r2SCAN meta-GGA run on moly disilicide in I4/mmm, free-standing (001) slab, 1.17 nm thick,, 9 atomic layers, both faces Si-terminated and cut 1.29 Å above the next Mo layer, with 9.7 O atoms/nm² adsorbed in an ordered layer on the top face (remark: partly reconstructed from the ideal cut) finished: density of states at the Fermi energy per conductor atom = 0.210 states/(eV atom)
RPBE on rescaled r2SCAN geometries run on ruthenium metal in P63/mmc, free-standing (11-20) slab, 0.95 nm thick,, 7 atomic layers (remark: functionals differ widely on its moments) finished: DOS at E_F = 1.24 states/(eV atom)
PBEsol + non-self-consistent spin-orbit coupling on rescaled r2SCAN geometries run on iridium in Fm-3m, free-standing (111) slab, 0.67 nm thick,, 3 atomic layers, with 7.8 F atoms/nm² adsorbed in an ordered layer on the top face finished: density of states at the Fermi energy per conductor atom = 1.17 states/(eV atom)
DFT (PBEsol) run on RhSi in Pnma, randomly placed Rh atoms on Si sites, 6.0 per 100 lattice sites, or 12% of the Si sites (remark: many defects may have changed form on relaxing; a cell changed shape, which a film might not allow) finished: DOS at E_F = 0.45 states/(eV atom)